Calculated properties

| formula | space group | case | method | remark | result |
|---|---|---|---|---|---|
| Bi3Sr | Pm-3m | - | the Boltzmann equation for a metal (r2SCAN, scaled by Ziman's formula, with PBEsol's spin-orbit correction) | - | resistivity due to phonon scattering at 77 K, calculated with Ziman's formula 22.59 μΩ·cm |
| BaGa2Sb2O7 | R32 | - | HSE06 | - | calculated energy band gap 4.43 eV |
| MnRhZn6 | P4/mmm | (112) surface | r2SCAN | - | E_surf 1.15 J/m2 |
| BiHg2La | P4/mmm | - | r2SCAN | - | density 10.94 g/cm3; energy above the convex hull of competing phases 51 meV atom⁻¹; cohesive energy (E_coh) 2.39 eV per atom; density of states at the Fermi level 0.37 per eV per atom |
| MgTa2O6 | Pbcn | (111) surface | r2SCAN | - | E_surf 1.36 J/m2 |
| ordered Ba0.5Sr0.5Fe2O4 | P-31m | - | r2SCAN+U | - | calculated energy band gap 3.66 eV |
| Cu4Gd3P4O2 | I4/mmm | - | r2SCAN+U | the magnetic order is undecided | total magnetic moment per atom 0.00 μB/atom |
| Mn3V3Si2 | R32 | - | r2SCAN | - | calculated energy band gap 0.00 eV |
| Ta7Zr9Ca16O41N7 | P1 | - | r2SCAN | - | G 96 GPa; modulus of elasticity 242 GPa |
| barium nickel trioxide (BaNiO3) | Pm-3m | - | r2SCAN | - | calculated energy band gap 0.00 eV |
| Ag3PSe4 | Pmn2_1 | - | r2SCAN | - | high-frequency relative permittivity 8.19; lowest optical phonon frequency ω_opt(Γ) 17 cm⁻¹; wavenumber of the highest vibrational mode at the Brillouin zone center with TO–LO splitting 423 cm⁻¹; mean infrared-active phonon frequency 76 cm⁻¹ |
| Ba2Ag2Sn | C2/c | - | r2SCAN | - | atomic volume 30.9 Å³/atom |